First-principles data

[r2SCAN+rVV10] C₂₂H₁₂Cl₂ (P2₁/c): C–H nearest-neighbor distance = 1.08 Å, C–C nearest-neighbor distance = 1.36 Å, C–Cl nearest-neighbor distance = 1.73 Å
[r2SCAN+rVV10] C₄H₄N₄O₂ (Pccn): H–N nearest-neighbor distance = 1.02 Å, C–H nearest-neighbor distance = 1.08 Å, O–N nearest-neighbor distance = 1.23 Å, C–N nearest-neighbor distance = 1.32 Å, C–C nearest-neighbor distance = 1.39 Å
[r2SCAN+rVV10] Ga₂Te₂BrCl (Cm): Ga–Cl nearest-neighbor distance = 2.16 Å, Ga–Br nearest-neighbor distance = 2.30 Å, Ga–Te nearest-neighbor distance = 2.64 Å
[r2SCAN] Mn₃Co (P4/mmm): Mn–Co nearest-neighbor distance = 2.52 Å, Mn–Mn nearest-neighbor distance = 2.62 Å
[r2SCAN] Na2CaLaF8 (Pmmm): Ca–F nearest-neighbor distance = 2.34 Å, La–F nearest-neighbor distance = 2.41 Å, Na–F nearest-neighbor distance = 2.41 Å
[r2SCAN] Nb₄VNi₄P₄ (I4/m): Ni–P nearest-neighbor distance = 2.21 Å, Nb–P nearest-neighbor distance = 2.54 Å, V–P nearest-neighbor distance = 2.57 Å
[r2SCAN] KFeAlH₆ (P312): Fe–H nearest-neighbor distance = 1.58 Å, Al–H nearest-neighbor distance = 1.79 Å, K–H nearest-neighbor distance = 2.49 Å
[r2SCAN] ZrMoP (Pnma): Mo–P nearest-neighbor distance = 2.47 Å, Zr–P nearest-neighbor distance = 2.70 Å
[r2SCAN+U+rVV10] Na₂CdMnBr₆ (R3): Mn–Br nearest-neighbor distance = 2.67 Å, Cd–Br nearest-neighbor distance = 2.74 Å, Na–Br nearest-neighbor distance = 2.86 Å
[r2SCAN] Ag3Te2 (Ibam): Ag–Te nearest-neighbor distance = 2.88 Å
[r2SCAN] Ir₅In₃ (Cmmm): Ir–In nearest-neighbor distance = 2.73 Å, Ir–Ir nearest-neighbor distance = 2.80 Å
[r2SCAN] La₂Ni₃PdP₄ (P-4m2): Ni–P nearest-neighbor distance = 2.30 Å, Pd–P nearest-neighbor distance = 2.44 Å, La–P nearest-neighbor distance = 3.07 Å
[r2SCAN] Sc₄Ir₇P₆ (Im-3m): Ir–P nearest-neighbor distance = 2.46 Å, Sc–Ir nearest-neighbor distance = 2.81 Å
[r2SCAN] CaAmO(BO₃) (Pnma): B–O nearest-neighbor distance = 1.38 Å, Ca–O nearest-neighbor distance = 2.22 Å, Am–O nearest-neighbor distance = 2.27 Å
[r2SCAN] ScVSi (Pnma): V–Si nearest-neighbor distance = 2.54 Å, Sc–Si nearest-neighbor distance = 2.78 Å
[r2SCAN] Ba₂LaNbO₆ (P2₁/c): Nb–O nearest-neighbor distance = 2.00 Å, La–O nearest-neighbor distance = 2.39 Å, Ba–O nearest-neighbor distance = 2.70 Å